First-principles data

At the B3LYP level, the (11-20) surface of wurtzite InN (P63mc) (5.4 Å film) shows an ionization potential (IP) of 6.0 eV.
According to HSE06@PBE, the InGaAl2N4 (100) surface (I-4, no. 82) (6.9 Å film) has an ionization potential (IP) of 5.5 eV.
According to HSE06@PBE, a sheet of As2Se3 (P21/c) (1 layer) has an ionization potential (IP) of 5.7 eV.
At the PBE level, a film with its surfaces parallel to the (11-20) planes of gallium monophosphide (about 8 Å thick, with N for the outermost P) shows an ionization potential (IP) of 5.1 eV.
According to HSE06@PBE, the B3N2P (100) surface (Imm2, no. 44) (4.1 Å film) has an ionization potential (IP) of 6.5 eV.
At the PBE level, the Mg2CdZnO4 (11-20) surface (R3m, no. 160) (6.2 Å film) shows an ionization potential (IP) of 5.2 eV.
At the r2SCAN+D4 level, an isolated sheet of dicopper sulfate (Fddd, no. 70) (3 layers) shows an ionization potential (IP) of 5.1 eV.
According to PBEsol, the (0001) surface of CO2 (P3121) (4.6 Å film) has an ionization potential (IP) of 9.2 eV.
At the HSE06 level, an isolated sheet of SnBiSbTe4 (R3m, no. 160) (2 layers) (remark: doubtful) shows an ionization potential (IP) of 5.0 eV.
According to PBEsol, the wolframite-type scandium orthotantalate (001) surface (10.2 Å film) has an ionization potential (IP) of 6.7 eV.
According to LDA, a film with its surfaces parallel to the (110) planes of zinc monoselenide (about 8 Å thick, with O for the outermost Se) has an ionization potential (IP) of 5.8 eV.
At the HSE06@PBE level, the (11-20) surface of MgZnO2 (R-3m) (7.5 Å film) shows an ionization potential (IP) of 6.1 eV.
At the PBE+D3(BJ) level, a sheet of Hf2N2ClBr (R3m) (2 layers) (remark: doubtful) shows an ionization potential (IP) of 6.0 eV.
According to revTPSS, a (11-20) film of CaMg2Bi2 (about 10 Å thick) has an ionization potential (IP) of 4.1 eV.
According to r2SCAN, the InGaNAs (11-20) surface (P3m1, no. 156) (7.5 Å film) has an ionization potential (IP) of 5.3 eV.
According to HSE06@PBE, the alpha-quartz germanium(IV) oxide (0001) surface (P3_221, no. 154) (9.5 Å film) has an ionization potential (IP) of 9.6 eV.